DFT results

| Formula | Symmetry | System | Functional | Remark | Result | expt. |
|---|---|---|---|---|---|---|
| Cd3S3Te2Zn2 | Cm, No. 8 | Hg_Cd defect (site 2 of 3), 1 of 9 replaced | HISS | - | calculated largest eigenvalue gap in the neighborhood of the Fermi level 1.746 eV; calculated energy separation between the highest filled and lowest empty states 1.746 eV | - |
| AlGa4In3N8 | R3m, No. 160 | V_Ga^× defect (site 2 of 4), 48-site supercell | HSE06 hybrid DFT | - | calculated largest eigenvalue gap in the neighborhood of the Fermi level 0.298 eV; calculated energy separation between the highest filled and lowest empty states 0.298 eV; M_tot per cell 3 Bohr magnetons; max. atomic spin moment m_s 0.644 Bohr magnetons | - |
| Be2SSe4Zn3 | I-4m2, No. 119 | As_S defect, 1 of 5 replaced | HSE06 hybrid DFT | - | calculated largest eigenvalue gap in the neighborhood of the Fermi level 1.723 eV; calculated energy separation between the highest filled and lowest empty states 0.855 eV; M_tot per cell 1 Bohr magnetons; max. atomic spin moment m_s 0.316 Bohr magnetons | - |
| In4Ga2P3As3 | Pm | neutral Ga-on-In antisite (site 1 of 4), 24-atom cell | HSE12s | - | calculated largest eigenvalue gap in the neighborhood of the Fermi level 0.965 eV; calculated energy separation between the highest filled and lowest empty states 0.965 eV | - |
| BaLa2O4 | Cmcm | - | HISS | - | calculated largest eigenvalue gap in the neighborhood of the Fermi level 4.649 eV; calculated energy separation between the highest filled and lowest empty states 4.649 eV | - |
| CdK2O2 | Pbcn, No. 60 | Cs_K defect, 1 of 16 replaced | DSH | - | calculated largest eigenvalue gap in the neighborhood of the Fermi level 4.370 eV; calculated energy separation between the highest filled and lowest empty states 4.370 eV | - |
| AgF6Na2Tl | R3, No. 146 | In_Tl defect, 1 of 4 replaced | DFT (PBEsol) | doubtful | calculated largest eigenvalue gap in the neighborhood of the Fermi level 1.168 eV | - |
| KBi2SbO6 | R3 | As substituting for Sb, 1 in 4 | HISS | doubtful: the cells may differ in a second way, such as a distortion that only some of them made, so their differences needn't come from the stated change | calculated largest eigenvalue gap in the neighborhood of the Fermi level 4.877 eV; calculated energy separation between the highest filled and lowest empty states 4.877 eV | - |
| CaIrO3-type sodium nickel trifluoride | - | V_F^× defect (site 1 of 2), 30-site supercell | HSE06 hybrid DFT | not the ground state; doubtful | calculated largest eigenvalue gap in the neighborhood of the Fermi level 2.551 eV | - |
| Br6CaRb4 | R-3c, No. 167 | V_Ca^× defect, 44-site supercell | HSE06 hybrid DFT | doubtful: the run may have ended in a false, metastable or unconverged electronic or spin state | calculated largest eigenvalue gap in the neighborhood of the Fermi level 3.723 eV; calculated energy separation between the highest filled and lowest empty states 1.301 eV; max. atomic spin moment m_s 0.271 Bohr magnetons | - |
| Bi2Al4O9 | Pbam | - | HSE06 hybrid DFT | - | calculated largest eigenvalue gap in the neighborhood of the Fermi level 4.197 eV; calculated energy separation between the highest filled and lowest empty states 4.197 eV | - |
| CdHg4ZnS6 | Cm | neutral Hg vacancy (site 1 of 2), 36-atom cell | HSE06 hybrid DFT | - | calculated largest eigenvalue gap in the neighborhood of the Fermi level 1.241 eV; calculated energy separation between the highest filled and lowest empty states 0.000 eV | - |
| Br3CsIn | R-3, No. 148 | Ge_In defect (site 1 of 2), 1 of 6 replaced | r2SCAN meta-GGA | doubtful: the moment doesn't fit the electron count, so bands are partly filled on this k-mesh | calculated largest eigenvalue gap in the neighborhood of the Fermi level 0.538 eV; calculated energy separation between the highest filled and lowest empty states 0.000 eV | - |
| α-dimagnesium tricarbide | - | - | HSE06 hybrid DFT | - | calculated largest eigenvalue gap in the neighborhood of the Fermi level 2.442 eV; calculated energy separation between the highest filled and lowest empty states 2.442 eV | - |
| AgBi2S3F | P21/m | - | HSE06 hybrid DFT | doubtful: it relaxed to a cell whose proportions differ from the given one's by over 8% | calculated largest eigenvalue gap in the neighborhood of the Fermi level 1.718 eV; calculated energy separation between the highest filled and lowest empty states 1.718 eV | - |
| dicalcium stannate | Pbam, No. 55 | Ta_Sn defect, 1 of 4 replaced | HSE06 hybrid DFT | - | calculated largest eigenvalue gap in the neighborhood of the Fermi level 3.876 eV; calculated energy separation between the highest filled and lowest empty states 0.000 eV | undoped Ca2SnO4 (Pbam): band gap = 5.05 eV |